An O atom (bonded to 3 Ga; 2.92 Å from the defect) at an O vacancy holding two H (charge +2; as one H on metal and a hydroxyl; the missing O was bonded to 1 In, 1 Ga and 1 Zn; nearest metals Ga at 2.1 Å, Zn at 2.2 Å, In at 2.7 Å, Ga at 2.8 Å and Zn at 3.1 Å) in amorphous In-Ga-Zn-O (In:Ga:Zn = 1:4:1) was studied in LAK on r2SCAN geometries (remark: such values missed their lab check; a learned potential made the glass; the sign means little, as η is near 1), where its ¹⁷O C_Q equals 3.53 MHz.

Within transition-state theory with Eckart tunneling on PBE0-D3(BJ)//ωB97X-D3(BJ), the gas-phase abstraction Rh(C2H4)2(acac) + F → Rh(CH3C(O)CHC(CH2)O)(C2H4)2 + HF (acac: acetylacetonate) (remark: not checked against measurements; in ωB97M-V at 300 °C it's limited by collisions, so only an upper bound; overstated, as the saddle lies below the reactants) is found to have a common logarithm of the high-pressure limiting rate coefficient in cm³ molecule⁻¹ s⁻¹ at 100 °C of -9.3, a common logarithm of the high-pressure limiting rate coefficient in cm³ molecule⁻¹ s⁻¹ at 200 °C of -9.2, a common logarithm of the high-pressure limiting rate coefficient in cm³ molecule⁻¹ s⁻¹ at 300 °C of -9.2 and a common logarithm of the high-pressure limiting rate coefficient in cm³ molecule⁻¹ s⁻¹ at 400 °C of -9.2.